Simulation summary

* amorphous Al2O3 with 7.2 OH per nm², surface Al atom (bonded to 5 O; 3.2 Å below the surface's top heavy atom; one of 3 alike): r²SCAN ΔSCF on r²SCAN+rVV10 geometries (remark: one small patch, and a learned potential made the glass; the surface is metastable, as it has a lower form) E_B(Al 2p3/2) − E_B(substrate Al 2p3/2) 0.64 eV, initial-state part of BE(Al 2p3/2) − BE(substrate Al 2p3/2) 0.46 eV, final-state contribution to the Al 2p3/2 core-level shift relative to the substrate peak 0.18 eV
* a 5-layer stack of WSe2 in AbA BcB AbA BaB CbC stacking, sites lettered from the bottom, anions in capitals: optB86b-vdW (remark: not checked against measurements) VBM relative to the vacuum level above -4.985 eV, CBM energy referenced to the top-surface vacuum level -3.918 eV
* amorphous HfO2 with 6.7 OH per nm², reaction [C2H3O2]* + Hf(OtBu)4 → OtBu* + [C2H3O2]Hf(OtBu)3* (Hf(OtBu)4 = tetrakis(tert-butoxo)hafnium) at a full inhibitor layer of acetic acid (bound by AcOH + OH* → C2H3O2* + H2O; 6.7 per nm²), 1.19 nm² cell: rev-vdW-DF2//r²SCAN+rVV10 (remark: not checked against measurements; from a constrained structure, not a true saddle; one patch of a glass that a learned potential made; other bonds change too) transition-state energy relative to the separated reactants 1.16 eV
* F adatom on freestanding monolayer 1T-HfS2: HSE06 (remark: such sites, shapes and spins missed their lab check) vertical height of F above the outermost atomic layer of the monolayer, charge state -1 1.26 Å, Bader partial charge on the F atom, cell charge -1 -0.71 e
* alpha-quartz SiO2 (P3_221), Ag(i), charge 0, spin 1/2, about C2 symmetry, nucleus: O with 2 Si at 1.63 to 1.64 Å and 1 Ag at 2.36 Å, 2.36 Å from the atom with the most spin, mean of 2 alike: DD-PBE0 on HSE06 geometries (remark: this charge is never the stable one) ¹⁷O isotropic hyperfine coupling constant -15.8 MHz, anisotropic ¹⁷O hyperfine coupling constant b (A∥ = a + 2b) -1.48 MHz, e²qQ/h for ¹⁷O -5.56 MHz, ∫(ρ↑ − ρ↓) dV over the atom's Voronoi cell 0.013 electrons
* second transition state of Si-O bond rupture in the wet etching of SiO2 by aqueous HF2⁻ (cluster model Si(OH)2F-OSi(OH)3), 3 further explicit waters, etchant at 1 mol/L, associative path; at this point: H transfer: ωB97M-V/SMD//B3LYP-D4 Wiberg bond index of the Si–O bond to the leaving group 0.40, net atomic charge of the silicon centre from intrinsic atomic orbitals 1.96 e, IAO charge on the leaving O -0.93 e
* dissociation of adsorbed CH3CNHC into adsorbed CH3CNC and H on Ru(0001): harmonic transition-state theory on optB88-vdW//rev-vdW-DF2 (remark: the same calculation in rev-vdW-DF2 missed its lab check on barriers) log10(k_f/s⁻¹) at 200 °C 2.3, log10(k_f/s⁻¹) at 300 °C 4.3, log10(k_f/s⁻¹) at 400 °C 5.6, log10 of the reverse rate constant in s⁻¹ at 300 °C, per site at unit coverages 1.8
* anatase TiO2 (I4_1/amd), N(O), charge 0, spin 1/2, about C2v symmetry, nucleus: O with 3 Ti at 1.92 to 1.99 Å, 3.12 Å from the atom with the most spin, mean of 2 alike: HSE06 (remark: this charge is never the stable one) ¹⁷O isotropic hyperfine coupling constant -1.09 MHz, anisotropic ¹⁷O hyperfine coupling constant b (A∥ = a + 2b) -1.47 MHz, ∫(ρ↑ − ρ↓) dV over the atom's Voronoi cell 0.009 electrons, integrated p spin density inside the atomic PAW sphere 0.007 electrons